Crystal	Space group	Method	Ionisation energy by G0W0 [eV]	Electron affinity by G0W0 at the most stable face [eV]
Zr3GeO8 (001)	I-42m	band alignment in G0W0 (on r2SCAN's bands)	9.06	2.90